Calculated properties

Formula  System  Method  Remark  Result
hydroxylated w-ZnO(0001) with a bridging OH coverage of 5.6 nm⁻²  Cl atom (in ClHOSn; bonded to Sn) of the adsorbed product of the step O-SnCl3* + H2O → O-SnCl2(OH)* + HCl (earlier: SnCl4 binds at O-H and loses Cl as HCl), coverage 0.92 × 10¹⁴ cm⁻²  r2SCAN ΔSCF on r2SCAN+rVV10 geometries  not checked against measurements; the slab has an unscreened polarization field; the product may have lower forms; less sure, as electrons probably drifted into a level that the hole pulls down  Cl 2p3/2 core-electron binding energy shift (ΔCEBE) relative to Cl bound to Sn in an isolated SnCl4 molecule -4.04 eV; final-state relaxation contribution to the Cl 2p3/2 chemical shift from chlorine bonded to tin in the free SnCl4 molecule -1.12 eV
amorphous In-Zn mixed oxide with a molar In-to-Zn ratio of 1:2  O atom (bonded to 1 In and 2 Zn; to 2 In and 2 Zn without the defect; 2.56 Å from the defect) at an O vacancy with two H 4.1 and 4.2 Å away (charge 0; as two H on metals; the missing O was bonded to 4 In; the metals nearest to the vacant site are In at 2.3 Å, In at 2.6 Å, In at 2.6 Å, In at 2.8 Å and Zn at 3.0 Å)  LAK on r2SCAN geometries  such values missed their lab check; a learned potential made the glass  ¹⁷O quadrupole coupling C_Q (eQV_zz/h) 4.13 MHz